Computed values

marcasite-type FeSe2, (010) biaxial strain, ε = +2% by LDA+U -> lowest optical phonon frequency at Γ (imaginary shown as negative) 142.3 cm⁻¹
SiGe (P63mc) by DFT (PBEsol) -> lowest optical phonon frequency at Γ (imaginary shown as negative) 50.89 cm⁻¹